First-principles data

LaBN2 (space group R-3m, #166), -2.25% biaxial strain parallel to (10-10)
functional: TASK
calculated band gap: 4.57 eV